First-principles data

Crystal, Symmetry, System, Method, Remark, Result
Zr₃TiNi₄In₂Sb₂, C2, -, DFT-HSE06, doubtful, hole mass (harmonic mean over directions) 0.631 m_e
RuB, P-6m2, "(11-20) surface, 5.7 Å film", r2SCAN+SOC, doubtful: it includes the strain energy of another functional's geometry, surface energy 3.16 J/m2
Y₆TaNbO₁₄, C2, -, DFT-r2SCAN, -, density 5.847 g/cm³; mean distance to the nearest neighbour 2.093 Å; lattice constant a 10.49 Å; lattice constant b 7.509 Å; lattice constant c 7.434 Å; β of the conventional cell 90.02 °
CsCl-type CoSi, Pm-3m, "Nb substituting for Co, 1 in 16", DFT-PBEsol, doubtful, substitution energy 1.06 eV
(112̄0)-oriented CoPt₃ surface, R3̄m, 5.4 Å thick layer, DFT-HSE06, -, work function 5.18 eV
SrPt2Cd4, P42/mnm, "neutral Sr-on-Pt antisite, 28-atom cell, from the pure elements", DFT-HSE06, doubtful: it includes the strain energy of another functional's geometry, formation energy 2.65 eV
(110)-oriented La₄YCu₅ surface, P4/mmm, 5.0 Å thick layer, BLYP, doubtful: it includes the strain energy of another functional's geometry, surface energy 0.74 J/m2
2H-CuAlO₂, P6₃/mmc, "Mn(Cu), 1 of 8 replaced", DFT-HSE06, -, calculated widest gap near the Fermi level 1.071 eV; calculated gap between filled and empty levels 0.887 eV; net spin moment of the cell 4 μB; largest spin moment on one atom 3.720 μB